Q: What does AM05 give for HfZrN2 (space group I41/amd)?
A: The calculated Eg is 0.00 eV.